formula  space group  case  theory  remark  result
As3 K1 Mn4  P4/mmm  -  r²SCAN  -  density 4.487 g/cc; mean distance to the closest neighbouring atom 2.687 angstrom; unit cell dimension a 4.250 angstrom; Mn-site bond length averaged over the 4 nearest neighbours 2.591 angstrom
WCo3  P4/mmm  -  GGA-PBEsol  -  density 12.78 g/cc; mean distance to the closest neighbouring atom 2.494 angstrom; unit cell dimension a 2.615 angstrom; c-axis length 13.71 angstrom; W-site bond length averaged over the 8 nearest neighbours 2.611 angstrom
Au2 Ca1 Ge1 S2 Se2  P21212  -  HSE  -  density 5.854 g/cc; mean distance to the closest neighbouring atom 2.373 angstrom; unit cell dimension a 7.122 angstrom; unit-cell parameter b 8.935 angstrom; c-axis length 6.497 angstrom; Ca-site bond length averaged over the 6 nearest neighbours 3.059 angstrom
Ca3 O7 Sn2  I4/mmm  -  r²SCAN  -  density 4.866 g/cc; mean distance to the closest neighbouring atom 2.108 angstrom; unit cell dimension a 4.017 angstrom; c-axis length 19.87 angstrom; Sn-site bond length averaged over the 6 nearest neighbours 2.013 angstrom
Ba4CuAuSi6  Fmm2  -  GGA-PBEsol  -  density 5.449 g/cc; mean distance to the closest neighbouring atom 2.733 angstrom; unit cell dimension a 8.364 angstrom; unit-cell parameter b 9.860 angstrom; c-axis length 14.46 angstrom; Au-site bond length averaged over the 3 nearest neighbours 2.470 angstrom
Co2 Ga2 Yb1  I4/mmm  -1% isotropic strain within the (001) plane  r²SCAN  -  density 9.082 g/cc; mean distance to the closest neighbouring atom 2.472 angstrom; min. Co–1NN distance 2.316 angstrom; distance from cobalt to the furthest atom in its first coordination sphere 2.316 angstrom
Ag1 In1 Mg5  P4/mmm  -  r²SCAN  -  density 3.728 g/cc; mean distance to the closest neighbouring atom 2.864 angstrom; unit cell dimension a 4.611 angstrom; c-axis length 7.213 angstrom; Ag-site bond length averaged over the 8 nearest neighbours 2.771 angstrom
La2 N3  P-3m1  -  GGA-PBEsol  -  density 6.404 g/cc; mean distance to the closest neighbouring atom 2.464 angstrom; unit cell dimension a 3.963 angstrom; c-axis length 6.096 angstrom; La-site bond length averaged over the 7 nearest neighbours 2.541 angstrom
MnPd3PtNi3  P-4m2  -  GGA-PBEsol  doubtful  density 11.99 g/cc; mean distance to the closest neighbouring atom 2.572 angstrom; unit cell dimension a 3.737 angstrom; c-axis length 7.388 angstrom; Pd-site bond length averaged over the 12 nearest neighbours 2.651 angstrom
Mo1 Nb1 S4  P-3m1  -  r2SCAN+rVV10  -  density 4.666 g/cc; mean distance to the closest neighbouring atom 2.439 angstrom; unit cell dimension a 3.256 angstrom; c-axis length 24.59 angstrom; S-site bond length averaged over the 3 nearest neighbours 2.439 angstrom
AgGa2PSe2  I-4m2  -  r²SCAN  -  density 5.195 g/cc; mean distance to the closest neighbouring atom 2.435 angstrom; unit cell dimension a 3.909 angstrom; c-axis length 18.25 angstrom; Ga-site bond length averaged over the 4 nearest neighbours 2.400 angstrom
CdLi2SiTe4  I-42m  -  GGA-PBEsol  -  density 4.642 g/cc; mean distance to the closest neighbouring atom 2.605 angstrom; unit cell dimension a 6.150 angstrom; c-axis length 12.58 angstrom; Cd-site bond length averaged over the 4 nearest neighbours 2.832 angstrom
Mg6 O8 W1  Fm-3m  -  r²SCAN  -  density 4.994 g/cc; mean distance to the closest neighbouring atom 2.077 angstrom; unit cell dimension a 8.475 angstrom; W-site bond length averaged over the 6 nearest neighbours 2.028 angstrom
Hf1 Pd8  I4/mmm  -  r²SCAN  -  density 12.40 g/cc; mean distance to the closest neighbouring atom 2.776 angstrom; unit cell dimension a 8.362 angstrom; c-axis length 3.945 angstrom; Pd-site bond length averaged over the 12 nearest neighbours 2.789 angstrom
In5PBi2Sb2  I-4m2  -  r²SCAN  -  density 6.120 g/cc; mean distance to the closest neighbouring atom 2.795 angstrom; unit cell dimension a 4.596 angstrom; c-axis length 32.54 angstrom; In-site bond length averaged over the 4 nearest neighbours 2.819 angstrom
Na1 Pb1 Sb1  P63mc  -  r²SCAN  -  density 6.000 g/cc; mean distance to the closest neighbouring atom 3.075 angstrom; unit cell dimension a 4.581 angstrom; c-axis length 10.72 angstrom; Pb-site bond length averaged over the 3 nearest neighbours 3.028 angstrom
Cu2 Pu1 Si2  I4/mmm  -  GGA-PBEsol  -  density 9.255 g/cc; mean distance to the closest neighbouring atom 2.484 angstrom; unit cell dimension a 3.945 angstrom; c-axis length 9.852 angstrom; Cu-site bond length averaged over the 4 nearest neighbours 2.359 angstrom
Se4 Ta1 Ti1  P-3m1  -  r2SCAN+D3(BJ)  -  density 6.892 g/cc; mean distance to the closest neighbouring atom 2.569 angstrom; unit cell dimension a 3.511 angstrom; c-axis length 12.29 angstrom; Ti-site bond length averaged over the 6 nearest neighbours 2.541 angstrom
Cr2 Ti3  R-3m  -  r²SCAN  -  density 5.659 g/cc; mean distance to the closest neighbouring atom 2.469 angstrom; unit cell dimension a 4.345 angstrom; c-axis length 13.33 angstrom; Cr-site bond length averaged over the 8 nearest neighbours 2.599 angstrom
Hf1 Nb1 Se8 Zr2  I4/mmm  -  r²SCAN  -  density 6.518 g/cc; mean distance to the closest neighbouring atom 2.799 angstrom; unit cell dimension a 6.516 angstrom; c-axis length 13.03 angstrom; Se-site bond length averaged over the 4 nearest neighbours 2.821 angstrom
Al2 Pt3 Rh3  Pmmm  -  r²SCAN  -  density 13.86 g/cc; mean distance to the closest neighbouring atom 2.699 angstrom; unit cell dimension a 3.797 angstrom; unit-cell parameter b 3.842 angstrom; c-axis length 7.782 angstrom; Rh-site bond length averaged over the 12 nearest neighbours 2.714 angstrom
Pt2NiRu3  R3m  -  r²SCAN  -  density 12.77 g/cc; mean distance to the closest neighbouring atom 2.477 angstrom; unit cell dimension a 3.777 angstrom; c-axis length 23.74 angstrom; d_avg (Ru site to first-shell neighbours) 2.775 angstrom
WTiCrC3  P-6m2  P-6m2 order with 0% unlike pairs  GGA-PBEsol  -  density 9.207 g/cc; mean distance to the closest neighbouring atom 2.101 angstrom; unit cell dimension a 2.864 angstrom; c-axis length 16.23 angstrom
Co1 Ni2 Si2  I4/mmm  -  r²SCAN  -  density 6.237 g/cc; mean distance to the closest neighbouring atom 2.345 angstrom; unit cell dimension a 3.460 angstrom; c-axis length 10.34 angstrom; Co-site bond length averaged over the 8 nearest neighbours 2.698 angstrom